B-Ta₂O₅, Nᵢ by DD-RSH-CAM (remark: this charge state isn't settled) -> distance from the N atom to its nearest neighbour, O (charge +5) 1.21 Å